Computed values

| formula | symmetry | system | theory | remark | result |
|---|---|---|---|---|---|
| W2TaS4Se2 | Cm, no. 8 | neutral missing sulfur atom (site 2 of 4), supercell size: 27 atoms | LDA | - | density of states within about 0.4 eV of the Fermi energy 0.362 states/eV per atom |
| Zr2BN (001) surface | Cmcm, no. 63 | 4.8 Å thick film | BEEF-vdW | - | calculated band gap E_g 0.00 eV |
| Y3PbC | Pm-3m | - | PBEsol | - | bulk modulus B 84 GPa |
| Fe3Ti2Sc | P4/mmm, no. 123 | - | PBEsol | - | density of states within about 0.4 eV of the Fermi energy 0.829 states/eV per atom |
| HfTiCu2Ge4 | P4mm | neutral Hf vacancy, 32-atom cell | optPBE-vdW | - | density of states within about 0.4 eV of the Fermi energy 0.432 states/eV per atom |
| CaV2O5 | Pmmn | Cr substituting for V, 1 in 8 | HSE06 | not the ground state; doubtful: it includes the strain energy of another functional's geometry | ΔE_sub 2.78 eV |
| GaCo3Mg2 | R-3m, no. 166 | - | r²SCAN | - | density of states within about 0.4 eV of the Fermi energy 0.441 states/eV per atom; spin polarisation in the vicinity of the Fermi level -26.57 %; largest on-site spin moment 1.612 μ_B |
| BiPbO2F (010) surface | P21/m, no. 11 | 7.7 Å thick film | HSE06 | - | mean nearest-neighbour distance 2.190 angstrom; film thickness (nucleus to nucleus) 6.014 angstrom; separation of the closest pair of atoms 2.101 angstrom |
| InAl2As3 | Cc | Pb substituting for In, 1 in 8 | r²SCAN | doubtful | ΔE_sub 1.51 eV |
| NbVO4 (001) surface | I41/a, no. 88 | 7.6 Å thick film | HSE06 | - | EA 4.18 eV |
| GaAlSrS4 | I222, no. 23 | - | MS1 | doubtful | m_e* 0.58 m₀ |
| PbSi2C3 | P3m1, no. 156 | silicon-site gallium (site 1 of 4), sublattice concentration 1/12 | AM05 | doubtful: it includes the strain energy of another functional's geometry | ΔE_sub 1.16 eV |